Task: estimate the hybrid DFT (HSE06) result for the point defect Br_O in monoclinic Ga2O3 (charge state +1, on the three-coordinate oxygen site next to two octahedrally coordinated gallium atoms).
Answer: on-site force constant of Br (softest direction) 8.5 eV/Å², on-site force constant of Br (intermediate direction) 10.1 eV/Å² and on-site force constant of Br (stiffest direction) 16.5 eV/Å²